Simulation summary

Calculations on a neutral Rh vacancy (5-fold site) in YRh2As2 in P4/nmm (30-atom cell, from the pure elements) with PET-OMAD-S (machine-learned potential) yield a formation energy E$_{f}$ of 0.94 eV. Calculations on a neutral zirconium-on-gold antisite defect (Zr$_{Au}$) (site 1 of 2) in orthorhombic Zr$_{3}$Ti$_{3}$Au$_{2}$ in Pmm2 (relative to the pure elements, supercell of 32 atoms) with GGA-PBEsol yield a formation energy E$_{f}$ of 2.31 eV. Calculations on a neutral indium vacancy (V$_{In}$) (site 1 of 2) in orthorhombic ScInN$_{2}$ in Pmmm (relative to the pure elements, supercell of 24 atoms) with r2SCAN-L (remark: doubtful: it includes the strain energy of another functional's geometry) yield a formation energy E$_{f}$ of 4.48 eV. Calculations on a neutral Sb vacancy in Nb3Sb in Pm-3n (32-atom cell, Nb-rich) with GGA-PBEsol yield a formation energy E$_{f}$ of 4.28 eV.